{"compound": "ordered HgS0.25Se0.5Te0.25", "space_group": "C2/m, #12", "method": "DFT (PBEsol)", "cell volume per atom [A^3/atom]": 23.3}